First-principles data

CH3 adsorbed at the bare (-111) face of monoclinic HfO2, molecular adsorbate, areal density 0.76 nm⁻² / HSE06-D3//r2SCAN+rVV10 (remark: not checked against measurements) / E_ad (negative values indicate attraction to the surface): -0.51 eV
amorphous In-Zn mixed oxide with a molar In-to-Zn ratio of 2:1, In atom (bonded to 5 O; 2.59 Å from the defect) at interstitial H (charge +1; as a hydroxyl; nearest metals Zn at 2.3 Å, In at 2.6 Å, In at 2.7 Å, In at 2.7 Å and In at 2.8 Å) / LAK on r2SCAN geometries (remark: such values missed their lab check, which had only other elements; a learned potential made the glass; the structure isn't a minimum in HSE06) / C_Q (e²qQ/h) of ¹¹⁵In: 129 MHz
substitutional Al at the Σ5(310)[001] symmetric tilt grain boundary in fcc Cu, 40-site bicrystal (narrowest width 3.6 Å, GBs 12 Å apart) with one Al per 0.20 nm² of GB, stretched normal to the GB plane at 0 K with the lateral cell vectors frozen, strain defined with respect to the clean GB cell's length / r2SCAN / distance between the Al-Cu neighbours that the load stretches most (at the highest stress): 4.30 Å / radius of the largest void at peak stress, measured to the nearest nucleus: 2.3 angstrom / largest lateral relative displacement of neighbouring atom pairs at maximum stress: 0.7 angstrom
amorphous In-Zn oxide (In:Zn = 5:1), hydroxyl's O at interstitial H (charge -1; with two electrons trapped on metals) / HSE06 ΔSCF on r2SCAN geometries (remark: a learned potential made the glass; most sites may ionize in a larger cell; some sites aren't minima in HSE06; most sites include a lasting rearrangement of the glass; most sites are probably less stable than at charge +1) / site-to-site variation (1σ) in the O 1s core-level shift across 29 sites: 0.46 eV
Si-terminated bare CoSi2(111) surface (outermost trilayer Si-Co-Si), C atom (bonded to H, 2 C and Zr) of intact adsorbed ZrCp(NMe2)3, θ = 0.91 nm⁻² / r2SCAN ΔSCF on r2SCAN+rVV10 geometries (remark: not checked against measurements; partly dissociated, with a bond stretched by over 18%) / initial-state part of the C 1s shift (relative to C bonded to H, 2 C and Zr in gaseous ZrCp(NMe2)3, after adding the adsorbate-free surface's work function): 0.89 eV
fluorine-terminated m-HfO2(-111) with a F surface density of 18.3 nm⁻², reaction Hf* + 4 F* + CH3CN(g) → Hf vacancy + HfF4(CH3CN)(g) at a top Hf atom (originally bonded to 6 F; already out on the surface, 6.3 Å from its lattice site), for a reconstructed variant of the surface, lateral cell area 1.31 nm² / rev-vdW-DF2//r2SCAN+rVV10 (remark: not checked against measurements; the surface has many rebuilt forms, and lower ones may exist; the surface is metastable, as it has a lower form) / overall reaction energy per removed atom: 1.27 eV
TiO2(001) (anatase, hydroxylated, terminal OH at 4.7 nm⁻²), Ti atom (in C8H25N4Ti; bonded to 4 N, and to O of the surface) of reacted Ti(NMe2)4 (turned into C8H25N4Ti (with H from the slab, on O)), θ = 0.78 nm⁻² / r2SCAN on r2SCAN+rVV10 geometries (remark: the real surface's full reconstruction is left out; other products may be lower) / Bader charge on Ti in the ground state: 2.07 e / atoms-in-molecules (AIM) charge on Ti with the core vacancy present and its charge counted: 1.80 e / adsorbate Bader electron gain in the core-hole state (overstates charge transfer): 0.18
amorphous In-Ga-Zn oxide (In:Ga:Zn = 3:1:1), In atom (bonded to 5 O; 2.75 Å from the defect) at interstitial H (charge +1; as a hydroxyl; nearest metals Zn at 2.3 Å, Zn at 2.5 Å, In at 2.6 Å, In at 2.8 Å and In at 2.8 Å) / HSE06 on r2SCAN geometries (remark: such values missed their lab check, which had only other elements; a learned potential made the glass; includes a lasting rearrangement of the glass) / C_Q (e²qQ/h) of ¹¹⁵In: 170 MHz
amorphous In-Ga oxide (In:Ga = 1:2), Ga atom (with a share of the trapped electrons; neighbours O at 1.89, 1.95 and 2.01 Å; nearest metal In at 2.78 Å; 1.53 Å from the defect) at an O vacancy (charge 0; the missing O was bonded to 3 Ga; nearest metals Ga at 1.5 Å, In at 2.2 Å, Ga at 2.8 Å, Ga at 2.9 Å and Ga at 3.4 Å) / r2SCAN (remark: not checked against measurements; a learned potential made the glass; with the core hole its sign may differ) / Ga 1s binding energy shift without final-state effects, relative to the Ga average in the defect-free film: -0.04 eV / Ga 1s BE shift (initial state only, same atom, defective minus pristine): -0.11 eV
wurtzite GaN, Zn-for-Ga substitution neighboring a missing N atom, charge +1, spin 1/2, about Cs symmetry, nucleus: Ga with 4 N at 1.93 to 1.99 Å, 6.24 Å from the atom with the most spin / DD-PBE0 on HSE06 geometries (remark: this charge is never the stable one) / ⁶⁹Ga quadrupole coupling constant: 12.9 MHz / Voronoi atomic spin population ρ: 0.003 electrons
one Cl atom on free-standing monolayer h-BN with a single N vacancy, the relaxed defect's two sides differ, and one is called the upper, at the transition state for passing through / r2SCAN+rVV10 / harmonic wavenumber ν̃ of the highest-frequency guest mode (rigid membrane): 500 1/cm / 2nd highest harmonic vibrational frequency of the guest (sheet fixed): 428 1/cm / 3rd highest normal-mode wavenumber of the guest with the substrate frozen, imaginary modes negative: -145 1/cm
amorphous In-Ga-Zn oxide (In:Ga:Zn = 10:1:1), In atom (with a share of the trapped electrons; neighbours O at 2.17, 2.20, 2.25 and 2.27 Å; nearest metal In at 2.98 Å; 1.91 Å from the defect) at an O vacancy holding one H (charge -1; as H on metal; the missing O was bonded to 4 In; nearest metals In at 1.7 Å, In at 1.9 Å, In at 2.6 Å, In at 2.6 Å and In at 4.0 Å) / LAK ΔSCF on r2SCAN geometries (remark: not checked against measurements; a learned potential made the glass; it may ionize in a larger cell; metals trap two of the electrons, and in HSE06 such forms are almost never as stable as charge +1; without the cell's charged background, about 0.2 eV higher per unit of positive charge) / E_B(In 3d) − ⟨E_B(In 3d, defect-free film)⟩: -0.16 eV
reaction Ir(MeCp)(cod)* → Ir(cyclo[CCH2CH2CHCHCH2CH2CH])(MeCp)* + H* on Ir(111) precovered with 3.7 N per nm², 1.61 nm² cell, cod: 1,5-cyclooctadiene / optB88-vdW//rev-vdW-DF2 (remark: the same calculation in rev-vdW-DF2 missed its lab check on clean surfaces' barriers; any barrier to entering the layer is left out) / saddle-point energy with respect to the gaseous reactant: -0.78 eV
cubic Y2O3 [Ia-3], vanadium (V, which isn't a vacancy) on Y's site, on the Y site with 6 O neighbours at a mean 2.28 Å, net spin 2 μB at charge 0 and 3 μB at charge -1 / HISS / offset ΔQ of the potential energy curve minima for charge states 0 and -1: 1.86 amu^½ Å / maximum atomic displacement between charge states 0 and -1: 0.17 angstrom
TS2 of Nb–N bond breaking by HCl(aq), NbO(OH)2–NHNbO(OH)2 model cluster of an oxidized Nb nitride surface, 3 further explicit waters, etchant at 1 mol/L, its parts already together, a path on which the metal first binds the new group; at this point: Nb-N breaks and H transfer / B3LYP-D4/C-PCM / Nb–N(leaving group) distance: 3.091 angstrom / magnitude of the imaginary wavenumber: 47 1/cm
alpha-Al2O3 [R-3c, rhombohedral], Ga-for-Al substitution neighboring a Zn-for-Al substitution, charge 0, spin 1/2, about C1 symmetry, nucleus: O with 4 Al at 1.87 to 2.01 Å, 2.52 Å from the atom with the most spin / HSE06 (remark: HSE06, which gave the structure, may spread the hole too far) / ¹⁷O A_iso: -14.7 MHz / ¹⁷O dipolar hyperfine coupling T (A∥ = a_iso + 2T): -18.9 MHz / ¹⁷O quadrupole coupling constant: -1.10 MHz / η_EFG: 0.74 / Voronoi atomic spin population ρ: 0.108 electrons / PAW-sphere s spin population of the atom: 0.003 electrons
an extra Ni atom in amorphous Hf2Si2O5N2, charge +1, mean over cells / HSE06 on r2SCAN geometries (remark: not checked against measurements; a learned potential made the glass) / effective migration barrier over 10 Å, measured from the lowest site: 1.88 eV
shorted capacitor of tetragonal (P42/nmc) Hf0.5Zr0.5O2 (100) between O-ended IrO2(100) electrodes, 8 cation planes thick, ordered alloy, clamped to the polar phase's lattice, pseudocubic indices, fourfold axis in the plane along the polar phase's long axis, rutile IrO2 strained to fit the film, abrupt single-domain model, at the narrower of its two interfaces / r2SCAN+rVV10 (remark: not checked against measurements; an electrode reconstructed; the film reconstructed here) / interfacial Zr–O contact density (Zr in the film, O in the electrode): 6.3 per nm² / minimum distance between Zr in the film and O in the electrode: 2.10 angstrom / average Zr(film)–O(electrode) contact distance: 2.22 angstrom / interfacial Zr–Ir contact density (Zr in the film, Ir in the electrode): 8.8 per nm² / minimum distance between Zr in the film and Ir in the electrode: 2.77 angstrom / average Zr(film)–Ir(electrode) contact distance: 3.39 angstrom
wurtzite AlN, Ge-for-Al substitution neighboring a Ge-for-Al substitution, charge +1, spin 1/2, about Cs symmetry, nucleus: N with 2 Ge at 1.82 to 2.20 Å and 2 Al at 1.87 Å, 2.2 Å from the atom with the most spin / r2SCAN on HSE06 geometries (remark: this charge is never the stable one) / C_Q(¹⁴N): 1.56 MHz / Voronoi atomic spin population ρ: 0.224 electrons
amorphous In-Zn mixed oxide with a molar In-to-Zn ratio of 1:2, O atom (bonded to 2 In and 2 Zn; 3.80 Å from the defect) at interstitial H (charge -1; as a hydroxyl; nearest metals Zn at 2.2 Å, Zn at 2.4 Å, Zn at 2.5 Å, In at 2.7 Å and In at 2.7 Å) / LAK on r2SCAN geometries (remark: such values missed their lab check; a learned potential made the glass; metals trap two of the electrons, and in HSE06 such forms are almost never as stable as charge +1; includes a lasting rearrangement of the glass) / ¹⁷O quadrupolar coupling constant C_Q: 1.34 MHz
amorphous Ga-Zn mixed oxide with a molar Ga-to-Zn ratio of 5:1, O atom (bonded to 3 Ga at 1.87 to 1.93 Å), defect-free quenched configuration #7 / r2SCAN with semicore states (remark: such values missed their lab check; a learned potential made the glass) / ¹⁷O quadrupolar coupling constant C_Q: 5.64 MHz
amorphous Ga-Zn mixed oxide with a molar Ga-to-Zn ratio of 2:1, O atom (neighbours Ga at 1.77 Å (which has 3 O), Ga at 1.93 Å (5 O), Ga at 2.08 Å (5 O); 2.64 Å from the defect) at an O vacancy (charge +1; the missing O was bonded to 2 Ga and 1 Zn; nearest metals Ga at 1.7 Å, Ga at 1.7 Å, Zn at 2.1 Å, Zn at 3.6 Å and Zn at 3.8 Å) / r2SCAN (remark: a learned potential made the glass; this form is never the stable one in HSE06) / integrated s spin density within the atom's PAW sphere: 0.003 electrons / on-site p spin magnetisation within the PAW radius: 0.069 electrons
amorphous In-Ga mixed oxide with a molar In-to-Ga ratio of 3:1, O atom (neighbours In at 2.19 Å (which has 6 O), In at 2.23 Å (6 O), In at 2.29 Å (6 O), In at 2.36 Å (6 O)), pristine, quenched model 6, 1 eV broadening, energies calibrated against the measured ZnO peak / LAK with a full core hole on r2SCAN geometries (remark: such values missed their lab check; a learned potential made the glass) / O K-edge absorption onset at a cross section of 0.25 Mb: 531.08 eV / E_centroid (O K-edge XAS, 528–548 eV): 538.05 eV / oxygen K-edge absorption peak energy (1st of 4 peaks): 532.4 eV / hν at the 2nd of 4 O K-edge absorption maxima: 538.7 eV / energy of the 3rd of 4 peaks in the O K-edge XAS spectrum: 542.4 eV / E_peak (O K-edge XAS, peak 4 of 4): 545.0 eV
gaseous Cr(CO)5(OH2), name: aquapentacarbonylchromium / G0W0@ωB97X-D3(BJ)//ωB97X-D3(BJ) (remark: not checked against measurements) / BE of occupied level 7 (levels counted from the highest, degeneracies grouped): 15.4 eV / BE of occupied level 8 (levels counted from the highest, degeneracies grouped): 15.7 eV / BE of occupied level 9 (levels counted from the highest, degeneracies grouped): 16.2 eV / BE of occupied level 10 (levels counted from the highest, degeneracies grouped): 16.7 eV / BE of occupied level 11 (levels counted from the highest, degeneracies grouped): 18.0 eV / BE of occupied level 12 (levels counted from the highest, degeneracies grouped): 18.6 eV